| Crystal | Symmetry | Functional | Magnetisation [T] | Spin polarisation at Fermi level [%] |
|---|---|---|---|---|
| Y2AuGa3 | Cm, No. 8 | DFT (r2SCAN) | 0.041 | 45 |
| Sr6Ca2Co3Fe5O24 | P2, No. 3 | r²SCAN+U | 0.75 | 100 |